DFT results

When interstitial H in Li3ReN3 (space group P21/c) is calculated with r2SCAN, against HSE06's band edges, the donor level below the CBM is 1.05 eV, the acceptor CTL w.r.t. VBM is 2.21 eV and the deepest defect level measured from the nearest band edge is 1.05 eV. We ran r²SCAN on a (21-30)-oriented hexagonal copper silicide Cu5Si surface (space group P-62m, no. 189) (slab: large) and found that its r2SCAN-calculated adsorption energy E_ads for CH3 is 0.38 eV. When a (1 2 1)-oriented perovskite VCdO3 surface (space group Pnma, no. 62) is calculated with r²SCAN (remark: perhaps lowered by a distortion), the surface energy σ is 0.9 J m-2. When silver at the aluminum position in cubic gallium aluminum antimonide GaAl3Sb4 (space group P-43m, no. 215) is calculated with r2SCAN+rVV10, against HSE06's band edges, the acceptor CTL w.r.t. VBM is 0.22 eV and the deepest defect level measured from the nearest band edge is 0.56 eV.